Computed values

splitting of chemisorbed SiHF₂ into adsorbed SiHF and a fluorine adatom on Si-terminated Mo₃Si(110) / rev-vdW-DF2 / F-Si separation at the saddle point for the dissociating bond 2.11 Å / magnitude of the imaginary frequency at the transition state in the rigid-slab approximation 132 cm-1 / net QTAIM charge on the adsorbate in the transition state -0.86 e / ZPVE correction to the forward barrier height -0.02 eV
reaction of the OH⁻ anion with Si(OSiH₃)(OH)₂–OSiH₃ (model compound for SiO₂) that cleaves the Si–O linkage in water, microsolvated by 3 extra waters, 1 mol/L etchant, associative route / DLPNO-CCSD(T)/CBS//B3LYP-D4 plus ωB97M-V/SMD solvation (remark: this method missed its lab check) / maximum Gibbs energy rise from the reactants or any minimum to a later transition state at 25 °C 58.4 kJ mol⁻¹ / log10 of the per-bond transition state theory rate in s⁻¹ at 25 °C in 1 M etchant 2.6
non-crystalline Ta₂O₅ with 4.7 surface OH groups per square nanometer, MoO2Cl2 adsorbed on a full inhibitor layer of acetic acid (bound by AcOH + OH* → C2H3O2* + H2O; 3.9 per nm²), 1.27 nm² of surface per supercell / optB88-vdW//r²SCAN+rVV10 (remark: not checked against measurements; one patch of a glass that a learned potential made; the slab has a lower form) / energy change on adsorption of the intact molecule (negative if bound) -1.29 eV
amorphous In-Ga-Zn oxide (In:Ga:Zn = 4:2:3), In atom (bonded to 5 O; 3.90 Å from the defect) at an O vacancy holding two H (charge 0; as two H on metals; the missing O was bonded to 3 In and 1 Zn; nearest metals Zn at 2.1 Å, In at 2.2 Å, In at 2.3 Å, In at 2.5 Å and Zn at 3.1 Å) / r2SCAN meta-GGA (remark: such values missed their lab check, which had only other elements; a learned potential made the glass) / ¹¹⁵In C_Q -128 MHz / electric field gradient asymmetry parameter 0.42
gas-phase reaction SiCl(CH3)3 + cyclo[NHSiH2NHSiH2] → Si(CH3)3(NHSiH2NHSiH2Cl), second reactant: a molecular model of a silazane ring of two Si; surface modeled: silicon nitride / transition-state theory with Eckart tunneling on PW6B95-D3(BJ)//ωB97X-D3(BJ) (remark: not checked against measurements; a structure keeps a stray imaginary mode) / log10 k at 100 °C (high-pressure limit, k in cm³ molecule⁻¹ s⁻¹) -27.7 / log10 k at 200 °C (high-pressure limit, k in cm³ molecule⁻¹ s⁻¹) -25.2 / log10 k at 300 °C (high-pressure limit, k in cm³ molecule⁻¹ s⁻¹) -23.5 / log10 k at 400 °C (high-pressure limit, k in cm³ molecule⁻¹ s⁻¹) -22.3
Au (Fm-3m), off-center S on Au's site / RPBE + defect scattering theory / dρ_0/dc (c → 0) 10.4 μΩ cm per at.%
NF3 adsorbed on hydroxylated bixbyite Y2O3(111), with 3.1 bridging OH per nm², coverage 0.52 per nm², intact / r²SCAN+rVV10 (remark: not checked against measurements; at best metastable, as a reacted form is lower in r2SCAN+rVV10) / adsorption energy, negative when adsorption is favourable -0.45 eV
reaction Al(iPr-amd)(C2H5)2* → Al(iPr-amd)(C2H5)* + C2H5* on Al/Co-terminated CoAl(110), iPr-amd: N,N'-diisopropylacetamidinate / RPBE//rev-vdW-DF2 (remark: the saddle has no imaginary mode on a rigid slab) / transition-state energy referenced to the vapor-phase reactant 1.71 eV
a shorted capacitor of polar (Pca21) HfO2 (001) between RhAl(110) electrodes, 8 cation planes thick, CsCl-type RhAl strained to fit the film, abrupt single-domain model, polarization counted from cubic fluorite / r²SCAN+rVV10 (remark: not checked against measurements) / min. principal electrode strain for lattice matching to the film (tensile > 0) 1.3 % / higher principal epitaxial strain of the electrode on the film (tensile positive) 3.2 %
amorphous In-Zn oxide (In:Zn = 1:2), O atom (neighbours Zn at 1.99 Å (which has 4 O), Zn at 1.99 Å (4 O), Zn at 1.99 Å (4 O), In at 2.28 Å (6 O); H at 2.17 Å; 2.17 Å from the defect) at interstitial H (charge 0; as H on metal; nearest metals Zn at 1.7 Å, In at 2.0 Å, Zn at 2.3 Å, In at 2.8 Å and In at 2.9 Å) / r2SCAN meta-GGA (remark: a learned potential made the glass; the structure isn't a minimum in HSE06; this form is never the stable one in HSE06) / integrated s spin density within the atom's PAW sphere 0.005 electrons / p-orbital spin population in the atom's PAW sphere 0.142 electrons
Ta substituting for one Ru atom at a depth of 4.3 Å in Al-terminated RuAl(100) / rev-vdW-DF2 (remark: this method missed its lab check on pure metals) / formation energy of substitutional Ta on the Ru site (referenced to the elemental solids) 0.46 eV
gas-phase reaction GaCl2(NHMe) → GaHCl2 + HN=CH2 / transition-state theory on CCSD(T)//PBE0-D3(BJ) (remark: not checked against measurements) / common logarithm of the unimolecular rate coefficient in the high-pressure limit (s⁻¹), 200 °C -8.1 / common logarithm of the unimolecular rate coefficient in the high-pressure limit (s⁻¹), 300 °C -4.4 / common logarithm of the unimolecular rate coefficient in the high-pressure limit (s⁻¹), 400 °C -1.8
bare monoclinic HfO2(-111), surface Hf atom (bonded to 6 O, and to F of the adsorbate; 1.2 Å below the adsorbate-free surface's top heavy atom; one of 3 alike) beside reacted MoF6 (split into F5Mo (on Hf and O) and F (on Hf)), coverage 0.76 per nm² / HSE06 ΔSCF on r²SCAN+rVV10 geometries (remark: its lab check passed, but had no case like this; its calibration, in a metal, may not carry over; other products may be lower; less sure for a transition metal in a compound) / Hf 4f7/2 core ionization energy (relative to the vacuum level of the surface with no adsorbate, calibrated using one experimental peak) 21.61 eV
non-crystalline SiO₂ with 4.1 surface OH groups per square nanometer, (1,3-cyclohexadiene)(p-cymene)ruthenium adsorbed on a full inhibitor layer of (dimethylamino)trimethylsilane (bound by SiMe3(NMe2) + H* → SiC3H9* + C2H7N; 2.8 per nm²), less one molecule per cell,, 1.45 nm² of surface per supercell / r²SCAN+rVV10 (remark: one patch of a glass that a learned potential made; the slab has a lower form) / shortest H···H distance between the molecule and an inhibitor 2.06 Å / height of the precursor Ru atom above the topmost heavy atom of the undisturbed layer 1.1 Å / net Bader charge on the adsorbed molecule 0.01 e
splitting of surface-bound BN into adsorbed boron and nitrogen atoms on Mo(110) / optB88-vdW//rev-vdW-DF2 (remark: not checked against measurements) / reaction energy for separately adsorbed reactants and products 0.49 eV
InGaZnO₄ (amorphous, low density, 4.75 g/cm³), O atom (neighbours Ga at 1.84 Å (which has 4 O), Zn at 1.88 Å (3 O), Ga at 1.98 Å (3 O); 3.1 Å from the defect) at an O vacancy (charge 0; the missing O was bonded to 1 Ga and 2 Zn; nearest metals Ga at 1.5 Å, Zn at 1.7 Å, Zn at 2.8 Å, In at 3.1 Å and Ga at 3.6 Å) / r²SCAN with half a core hole (remark: such values missed their lab check; a learned potential made the glass) / E_onset(with defect) − E_onset(without defect) for the same atom's O K-edge absorption -0.97 eV / O K-edge absorption centroid shift relative to the same atom without the defect -0.18 eV
bare Ru(0001), C atom (in C13H17HfO; bonded to 3 H and O) of reacted Hf(MeCp)2Me(OMe) (split into C13H17HfO (on Ru) and CH3 (on Ru)), coverage 0.63 per nm² / r²SCAN on r²SCAN+rVV10 geometries (remark: other products may be lower) / Bader effective charge of carbon in the ground state 0.47 e / C Bader charge (core-hole state, incl. hole charge) -0.58 e / number of electrons gained by the adsorbate on core-hole formation from Bader analysis, which overestimates the charge transfer 0.57
the reaction CH3CCHCCH2* → CH2CCHCCH2* + H* on Al-terminated θ-CuAl2(001) / rev-vdW-DF2 (remark: not checked against measurements) / reaction energy for separately adsorbed reactants and products 0.58 eV
gas-phase dissociative ionization e⁻ + TMDSO → (CH3)2SiHOSiH(CH2)CH3 + H⁺ + 2 e⁻, parent molecule: 1,1,3,3-tetramethyldisiloxane / ωB97M-V//ωB97X-D3(BJ) (remark: not checked against measurements) / thermochemical reaction threshold ΔE(0 K) 17.77 eV
gas-phase reaction MnCp(CO)2(PF3) → MnCp(CO)(PF3) + CO / a collision-limit estimate on PBE0-D3(BJ) (remark: not checked against measurements; a ground state's spin is unsure) / log10 of an upper bound on the high-pressure rate constant in s⁻¹ at 200 °C -4.0 / log10 of an upper bound on the high-pressure rate constant in s⁻¹ at 300 °C 0.1 / log10 of an upper bound on the high-pressure rate constant in s⁻¹ at 400 °C 2.9
clean W(110) vs. amorphous SiO₂ with 4.1 OH/nm², initial uptake of HfCl4 after the inhibitor benzenethiol (100 Pa; a full layer wherever it stays), precursor supplied at 10 Pa / transition-state theory on r²SCAN+rVV10 (no better than guessing on published processes) (remark: this method missed its lab check on sticking probabilities; first steps on ideal surfaces, not a film's selectivity; one patch of a glass that a learned potential made; the limits are for a further step that takes 1 s or no time; the slab has a lower form; this approach missed its lab check on selectivity; uptake on W(110) may be too high) / lower bound on log10(r_uptake on W(110) / r_uptake on SiO₂) at 150 °C -3.7 / lower bound on log10(r_uptake on W(110) / r_uptake on SiO₂) at 250 °C -6.4 / lower bound on log10(r_uptake on W(110) / r_uptake on SiO₂) at 350 °C -8.2 / upper bound for the uptake rate on W(110) relative to that on SiO₂, as log10, at 150 °C 0.0 / upper bound for the uptake rate on W(110) relative to that on SiO₂, as log10, at 250 °C 0.0 / upper bound for the uptake rate on W(110) relative to that on SiO₂, as log10, at 350 °C 0.0
gaseous C14H36GeN8 (SMILES CN(C)C(=[N][Ge]([N]=C(N(C)C)N(C)C)([N](C)C)[N](C)C)N(C)C), from the crystal with space group P21/c, 4 formula units per primitive cell / rev-vdW-DF2 / dipole moment 5.16 D / mean Ge-N bond length 1.847 Å
zinc blende aluminum antimonide, Ru interstitial, atoms exchanged with reservoirs of the pure elements / r²SCAN+rVV10 with HSE06 band edges (remark: a lower state may be missing; not checked against measurements) / defect formation energy E^f for a mid-gap Fermi level 1.86 eV / equilibrium charge state for a mid-gap Fermi level 0.00 e
N on O's site in a stack of monoclinic HfO₂(010) between Pt(111) electrodes, interface 1, m-HfO₂ side, 9.7 Å from the electrode's surface plane, site bonded to 3 Hf, 9.4×10¹³ /cm² / r2SCAN meta-GGA (remark: one site in one model) / charge state of the defect when the electrode sets the Fermi level -1 e / number of electrons transferred from the defect to the electrode (Bader) -0.38 / Bader effective charge of the N atom (negative = electrons gained) -1.67 e / shortest bond length of the N atom, to Hf 1.99 Å